{"formula": "orthorhombic RuPt5", "sg": "Cmmm", "xc": "revTPSS", "density of states within about 0.4 eV of the Fermi level [states/eV per atom]": 1.460}
{"formula": "InAu2Sb", "sg": "Amm2", "xc": "r2SCAN+D4", "density of states within about 0.4 eV of the Fermi level [states/eV per atom]": 0.367}
{"formula": "BaMg2AuCd", "sg": "I4mm", "xc": "SCAN", "density of states within about 0.4 eV of the Fermi level [states/eV per atom]": 0.613}
{"formula": "rhombohedral GaIr3Er2", "sg": "R-3m", "xc": "DFT (r2SCAN)", "density of states within about 0.4 eV of the Fermi level [states/eV per atom]": 0.940, "spin polarisation near the Fermi level [%]": -38.89, "largest spin moment on one atom [μB]": 2.967}
{"formula": "hexagonal Ni6MoNb", "sg": "P-6m2", "case": "1:1 superlattice", "xc": "WC", "density of states within about 0.4 eV of the Fermi level [states/eV per atom]": 0.805}
{"formula": "V2InC", "sg": "P63/mmc", "xc": "BLYP", "density of states within about 0.4 eV of the Fermi level [states/eV per atom]": 0.710}
{"formula": "tetragonal Ni2YSi2", "sg": "P4/nmm", "xc": "hybrid DFT (HSE06)", "density of states within about 0.4 eV of the Fermi level [states/eV per atom]": 0.373}
{"formula": "monoclinic MoVHf8", "sg": "P2/m", "case": "1:1 superlattice", "xc": "DFT (r2SCAN)", "density of states within about 0.4 eV of the Fermi level [states/eV per atom]": 0.888, "spin polarisation near the Fermi level [%]": -4.39, "largest spin moment on one atom [μB]": 2.103}
{"formula": "orthorhombic InIrPdCa2", "sg": "Pmmn", "case": "2:2 superlattice", "xc": "vdW-DF-C09", "density of states within about 0.4 eV of the Fermi level [states/eV per atom]": 0.474}
{"formula": "Er2B3C2", "sg": "Cmmm", "xc": "DFT (PBEsol)", "density of states within about 0.4 eV of the Fermi level [states/eV per atom]": 1.348, "spin polarisation near the Fermi level [%]": -77.07, "largest spin moment on one atom [μB]": 2.620}
{"formula": "monoclinic TiZrHfN", "sg": "Cm", "case": "1:1 superlattice", "xc": "BEEF-vdW", "density of states within about 0.4 eV of the Fermi level [states/eV per atom]": 0.762}
{"formula": "orthorhombic ordered Hf0.5Ti0.5In0.5Al0.25Ga0.25", "sg": "Pmm2", "case": "2:2 superlattice", "xc": "DFT (LDA)", "density of states within about 0.4 eV of the Fermi level [states/eV per atom]": 0.756}
{"formula": "InSn", "sg": "P-3m1", "case": "2 + 2 superlattice", "xc": "DFT (r2SCAN)", "density of states within about 0.4 eV of the Fermi level [states/eV per atom]": 0.509}
{"formula": "hexagonal Ir6MoMn", "sg": "P-6m2", "case": "1:1 superlattice", "xc": "DFT (r2SCAN)", "density of states within about 0.4 eV of the Fermi level [states/eV per atom]": 0.735, "spin polarisation near the Fermi level [%]": 37.36, "largest spin moment on one atom [μB]": 3.512}
{"formula": "CdTiAl2", "sg": "P4/mmm", "xc": "rev-vdW-DF2", "density of states within about 0.4 eV of the Fermi level [states/eV per atom]": 0.395}
{"formula": "Sr2AgPdAu8", "sg": "P-6m2", "case": "1 + 1 superlattice", "xc": "DFT (r2SCAN)", "remark": "doubtful", "density of states within about 0.4 eV of the Fermi level [states/eV per atom]": 0.299}
{"formula": "rhombohedral NbS2", "sg": "R-3m", "xc": "r2SCAN-L", "density of states within about 0.4 eV of the Fermi level [states/eV per atom]": 0.544}
{"formula": "hexagonal Pt2B", "sg": "P63/mmc", "xc": "DFT (PBEsol)", "density of states within about 0.4 eV of the Fermi level [states/eV per atom]": 0.511}
{"formula": "hexagonal Ir3Mn", "sg": "P63/mmc", "xc": "TM", "remark": "not the ground state", "density of states within about 0.4 eV of the Fermi level [states/eV per atom]": 1.050, "spin polarisation near the Fermi level [%]": 52.30, "largest spin moment on one atom [μB]": 2.624}
{"formula": "trigonal Cu3YAsP", "sg": "P3m1", "case": "1:1 superlattice", "xc": "DFT (LDA)", "density of states within about 0.4 eV of the Fermi level [states/eV per atom]": 0.119}
{"formula": "orthorhombic In2Mg4Rh3Pt3", "sg": "Pmma", "case": "2:2 superlattice", "xc": "DFT (PBEsol)", "density of states within about 0.4 eV of the Fermi level [states/eV per atom]": 0.285, "shear modulus (Hill average) [GPa]": 62.68, "Young's modulus (Hill average) [GPa]": 164.0, "Poisson's ratio (Hill average)": 0.308, "longitudinal speed of sound in a polycrystal [km/s]": 4.562, "transverse speed of sound in a polycrystal [km/s]": 2.402}
{"formula": "rhombohedral Sn2Cr3V3", "sg": "R-3", "case": "2:2 superlattice", "xc": "rVV10", "density of states within about 0.4 eV of the Fermi level [states/eV per atom]": 0.772}
{"formula": "rhombohedral ordered Hf2In0.5Ga0.5C", "sg": "R-3m", "case": "1:1 superlattice", "xc": "vdW-DF-C09", "density of states within about 0.4 eV of the Fermi level [states/eV per atom]": 0.295}
{"formula": "TaNb3Ni4", "sg": "I4mm", "xc": "DFT (r2SCAN)", "density of states within about 0.4 eV of the Fermi level [states/eV per atom]": 0.616}